transition-state theory on r2SCAN-D4//PBE0-D3(BJ) predicts that the gas-phase reaction FeCp2 + NH3 → FeCp(NH2) + CpH (remark: not checked against measurements; the products need a change of spin; the barrier from the reactants' complex may be much higher) has a decadic logarithm of the rate per molecule (s⁻¹) at T = 200 °C with 100 Pa of the co-reactant of -19.6 and a decadic logarithm of the rate per molecule (s⁻¹) at T = 300 °C with 100 Pa of the co-reactant of -15.5.

PBE0-D3(BJ)/SMD//B3LYP-D4 gives the wet-etch step in which HF$_{2}$⁻(aq) cleaves the Si-Si bond of SiF$_{3}$-SiF$_{3}$ (cluster model of Si) (3 further explicit waters, etchant at 1 mol/L, associative path) (remark: this method missed its lab check; in ωB97M-V/SMD it lies below a neighboring minimum, so is no barrier from that side) a free energy of TS4 (2 hydrogen transfers) relative to the isolated reactants at 25 °C of -47.5 kJ mol⁻¹.

r2SCAN ΔSCF on r2SCAN+rVV10 geometries predicts that a C atom (bonded to H, 2 C and Co; one of 5 alike) of intact adsorbed CoCp(CO)2 on dried amorphous SiO$_{2}$ substrate with exposed, strained silicon sites and 1.4 × 10¹⁴ free OH groups per cm² (coverage 0.69 per nm²) (remark: its lab check passed, but had no case like this; one small patch, and a learned potential made the glass; the surface is metastable, as it has a lower form; at best metastable, as a reacted form is lower) has an E$_{B}$(C 1s) (adsorbate-free surface E$_{vac}$ = 0, calibrated to one experimental line) of 291.74 eV.

harmonic transition-state theory on r2SCAN+rVV10//rev-vdW-DF2 predicts that BH$_{3}$* decomposition to BH$_{2}$* and H* on the (110) face of molybdenum carrying 2.3 acetylacetonate groups per square nanometer (1.75 nm² cell, acac: acetylacetonate) (remark: the same calculation in rev-vdW-DF2 missed its lab check on clean surfaces' barriers; the layer has a lower arrangement that the search missed; the barrier may be too high, as the path starts above the reactants' lowest state; any barrier to entering the layer is left out) has a log₁₀ of the reaction probability per gas-surface collision at 300 °C, without blocking by the layer of 0.0.

DFT-HSE06 predicts that the complex formed by N replacing O and Si replacing Al (N$_{O}$–Si$_{Al}$) in α-Al$_{2}$O$_{3}$ [R$\bar{3}$c, #167] (charge +1, spin 1/2, about C1 symmetry, nucleus: O with 4 Al at 1.85 to 2.02 Å, 2.69 Å from the atom with the most spin) has a smallest-magnitude principal value of the ¹⁷O hyperfine tensor of -4.64 MHz, an intermediate-magnitude principal value of the ¹⁷O hyperfine tensor of -4.65 MHz, a principal component of A(¹⁷O) with the largest absolute value of -21.7 MHz and a core-polarization contribution to the ¹⁷O isotropic hyperfine coupling constant of 4.34 MHz.

LDA + Kubo-Greenwood on PBEsol geometries gives randomly placed Ni atoms on Si sites in Ni$_{2}$Si [Pnma, #62] (6.2 per 100 lattice sites, or 19% of the Si sites, begun with parallel moments, atoms at rest, averaged over directions) a single-spin-channel residual resistivity ρ$_{0}$ (spin parallel to the initial magnetisation) of 160 μΩ-cm and a single-spin-channel residual resistivity ρ$_{0}$ (spin antiparallel to the initial magnetisation) of 160 μΩ-cm.

r2SCAN+rVV10 predicts that wurtzite GaN co-doped with Ca (8.33% of cation sites) and Nb (4.17% of cation sites) (stress-free, one quasi-random Ga42Ca4Nb2N48 cell, single domain) (remark: this method missed its lab check) has a piezoelectric strain constant d$_{33}$ of 4.8 pm/V, a piezoelectric strain constant d$_{31}$ of -2.2 pm/V, a piezoelectric strain constant d$_{15}$ of -3.7 pm/V and a d33,f (clamped film, along c) of 3.25 pm/V.

PBEsol on HSE06 geometries predicts that an O vacancy with 2 La in place of Zr and Hf beside it (charge 0; 0.8 Å into the orthorhombic Hf0.5Zr0.5O2 from the interface; nearest its centre are La at 1.6 Å, O at 1.7 Å and La at 1.9 Å) in a stack of (100)-oriented orthorhombic Hf$_{0.5}$Zr$_{0.5}$O$_{2}$ on amorphous SiO$_{2}$ (remark: atoms' shifts narrowly missed their lab check; one small model of the interface; the alloy is an ordered stand-in) has a defect-induced O 1s BE shift in the initial-state approximation (one atom, 1.7 Å from the defect center) of 0.20 eV, a defect-induced O 1s BE shift in the initial-state approximation (one atom, 2.3 Å from the defect center) of -0.19 eV, a defect-induced O 1s BE shift in the initial-state approximation (one atom, 2.4 Å from the defect center) of 0.49 eV, a defect-induced O 1s BE shift in the initial-state approximation (one atom, 2.5 Å from the defect center) of -0.14 eV, a defect-induced O 1s BE shift in the initial-state approximation (one atom, 2.7 Å from the defect center) of -0.05 eV and a defect-induced Si 2p BE shift in the initial-state approximation (one atom, 3.0 Å from the defect center) of 0.09 eV.

DD-PBE0 on r2SCAN geometries predicts that interstitially incorporated Au in amorphous Si$_{3}$N$_{4}$ (charge +2, Fermi level at mid-gap, mean over cells' lowest sites) (remark: not checked against measurements; a learned potential made the glass; charge or spin leaves the guest in some cells; the guest binds to a flaw of the glass in some cells) has a formation energy with μ_Au set to the energy of an isolated Au atom of 1.13 eV.

harmonic transition-state theory on RPBE//rev-vdW-DF2 predicts that Al(C$_{2}$H$_{5}$)$_{2}$F* dissociation into Al(C$_{2}$H$_{5}$)F* and C$_{2}$H$_{5}$* on the Al/Ru-terminated RuAl(110) surface has a log10 k$_{fwd}$ (s⁻¹) at 200 °C of 12.6, a log10 k$_{fwd}$ (s⁻¹) at 300 °C of 12.7, a log10 k$_{fwd}$ (s⁻¹) at 400 °C of 12.7, a log₁₀(k_−1/s⁻¹), reverse step, per site with θ = 1 for each reacting adsorbate, T = 300 °C of 10.2 and a log10 of the reactive sticking coefficient at 300 °C of -1.0.

LC-ωPBE-D3(BJ)/SMD//B3LYP-D4 with no outer waters predicts that the aqueous conversion of [Mn(C6H6O7)(H2O)3] (octahedral, sextet, ligand bound by 1 alcohol OH and 2 carboxyl O, protonated at carboxyl O and coordinated alcohol O) to [Mn(C6H6O7)(H2O)5] (octahedral, sextet, ligand bound by 1 carboxyl O, protonated at alcohol O and carboxyl O) (balanced by liquid water; ligand, in any protonation state: citrate) (remark: not checked against measurements) has a standard-state Gibbs free energy change (25 °C) of 24.4 kJ mol⁻¹.

r2SCAN with HSE06 band edges gives W replacing Zn (W$_{Zn}$) in zinc-blende ZnS [F$\bar{4}$3m, #216] a zero-phonon line energy E$_{ZPL}$ for capture of an electron by the defect with charge +2 of 1.79 eV, a Franck–Condon shift for electron capture at charge +2 of 0.26 eV, a ⟨ħω⟩ (e⁻ capture, initial q = +2) of 26 meV, a lower bound to the Huang-Rhys S factor for electron capture at a centre in charge state +2 of 9.9, a classical CC-diagram barrier to nonradiative electron trapping by a defect of charge +2 of 2.30 eV and a photoluminescence linewidth at 300 K for recombination of a conduction-band electron with the defect in charge state +2 of 0.28 eV.

PBEsol on HSE06 geometries predicts that the complex formed by Al replacing Zn and Li replacing Zn (Al$_{Zn}$–Li$_{Zn}$) in InGaZnO$_{4}$ [P2/m, #10] (Ga and Zn ordered in rows, charge +1, spin 1/2, about C1 symmetry, nucleus: In with 6 O at 2.15 to 2.26 Å, 3.12 Å from the atom with the most spin) (remark: the isotropic part lacks core polarization) has an isotropic part of the ¹¹⁵In hyperfine interaction of -19.2 MHz and a ¹¹⁵In anisotropic HF coupling A$_{aniso}$ (A∥ = A$_{iso}$ + 2A_aniso) of -0.35 MHz.

HSE06-D3(BJ)//r2SCAN+rVV10 predicts that the reaction As4(g) → As4* (adsorption of a growth species) on clean (110) surface of AlSb (1.61 nm² cell) (remark: not checked against measurements) has an adsorption energy (negative values indicate binding) of -1.42 eV.

LAK on r2SCAN geometries gives an O atom (bonded to 2 In and 1 Ga; 3.13 Å from the defect) at an O vacancy (charge 0; the missing O was bonded to 3 In and 1 Ga; nearest metals In at 1.6 Å, In at 2.0 Å, Ga at 2.4 Å, In at 2.4 Å and In at 3.7 Å) in amorphous oxide of In and Ga in the atomic ratio 1:1 (remark: such values missed their lab check; a learned potential made the glass) a ¹⁷O C_Q of 4.43 MHz.

DFT-HSE06 predicts that interstitial Ga near the interface of amorphous HfO2 on amorphous InGaZn4O7 (0.1 Å into the amorphous HfO2 from interface 2, bonded to 5 O at charge +3, bonded to 5 O at charge +1) (remark: one site in one model; one charge is only metastable; this method missed its lab check) has a (+3/+2) charge transition level above the a-InGaZn$_{4}$O$_{7}$ VBM of 4.12 eV, a thermodynamic transition level (+3/+2), energy below the conduction band minimum of amorphous InGaZn$_{4}$O$_{7}$ of -1.65 eV, a (+3/+2) charge transition level above the a-HfO$_{2}$ VBM of 4.14 eV, a thermodynamic transition level (+3/+2), energy below the conduction band minimum of amorphous HfO$_{2}$ of 1.42 eV, a (+3/+1) charge transition level above the a-InGaZn$_{4}$O$_{7}$ VBM of 3.12 eV and a thermodynamic transition level (+3/+1), energy below the conduction band minimum of amorphous InGaZn$_{4}$O$_{7}$ of -0.64 eV.

HSE06-D3(BJ)//r2SCAN+rVV10 gives the reaction Zr* + 4 F* + 4 CH3OH(g) → Zr(OCH3)4(g) + 4 HF(g) at the added Zr atom (originally bonded to 6 F) on β-phase ZrF$_{4}$(100) with a single added ZrF$_{4}$ unit (1.54 nm² cell) (remark: r2SCAN+rVV10 missed its lab check on which materials etch) an overall reaction energy per atom removed of 3.37 eV.

DFT-HSE06 gives Cr on Al's site in rhombohedral LaAlO3 [R-3c] (net spin 2 μB at charge +1 and 3 μB at charge 0) (remark: such barriers missed their lab check, and real ones can be far lower) a classical barrier to electron trapping by the defect in charge state +1, from configuration-coordinate curves of 2.28 eV, a Marcus electron-capture barrier, q = +1 of 2.43 eV, a classical hole trapping barrier from configuration-coordinate potential energy curves, defect charge 0 before capture of 0.07 eV and a Marcus hole-capture barrier, q = 0 of 0.05 eV.

DFT-HSE06 gives W replacing Ga (W$_{Ga}$) in β-Ga$_{2}$O$_{3}$ (octahedral Ga site, charge +2, 1 unpaired electron) a d(W–O) to the closest O atom of 1.91 angstrom, a W–O stretching force constant for the nearest O atom of 12.3 eV/Å², a distance from W to each of its 2nd to 3rd closest O neighbors of 1.93 angstrom, a W–O stretching force constant for the 2nd to 3rd nearest O atoms of 14.8 eV/Å², a separation between tungsten and its 4th closest neighboring oxygen atom of 1.94 angstrom and a W–O stretching force constant for the 4th nearest O atom of 10.4 eV/Å².

DFT-r2SCAN predicts that Bi diffusion by exchange with a vacancy in NiAl [Pm$\bar{3}$m, #221] (on Al's site, paired with a vacancy of Al) (remark: this method missed its lab check; an upper bound) has an extrinsic diffusion activation energy (fixed vacancy concentration) of 1.59 eV.

DFT-r2SCAN gives Cu replacing Si (Cu$_{Si}$) in Si$_{2}$N$_{2}$O [Cmc2$_{1}$, #36] (net spin 3 μB at charge 0 and 2 μB at charge -1) (remark: such barriers missed their lab check, and real ones can be far lower) a Marcus hole-capture barrier, q = -1 of 0.06 eV.

DFT-PBEsol gives the band of the C-O stretch of CO bonded to Ru (mixed with the C-O stretch of CO bonded to W; 2 modes per cell) at the reacting site after the step W(CO)5* → W(CO)4* + CO* (earlier: W(CO)6 dissociates at its bond to CO) on clean Ru(0001) surface (1.0 nm² cell) (remark: the product may have lower forms) an average length of the stretching bonds of 1.159 angstrom.

HSE06 on r2SCAN geometries gives a Zn atom (bonded to 5 O; 3.99 Å from the defect) at an O vacancy (charge 0; the missing O was bonded to 1 Ga and 3 Zn; nearest metals Zn at 1.4 Å, Ga at 1.7 Å, Zn at 1.9 Å, Zn at 2.4 Å and Zn at 3.4 Å) in amorphous oxide of Ga and Zn in the atomic ratio 1:2 (remark: such values missed their lab check; a learned potential made the glass) a zinc-67 quadrupolar coupling C_Q of -15.5 MHz.

DFT-HSE06 gives a V_O–N complex near the Si(001)/Si$_{4}$O$_{5}$N$_{2}$ interface (0.3 Å into the amorphous Si4O5N2 from interface 1) (remark: one site in one model) a net spin polarization N↑ − N↓ in charge state 0 of 1 Bohr magnetons, a length of the shortest bond formed by the N atom, with Si, charge state 0 of 1.660 angstrom, an IAO charge of the N atom, charge state 0 of -0.92 e and a maximum Hirshfeld spin moment on a single atom (N), charge state 0 of 0.48 Bohr magnetons.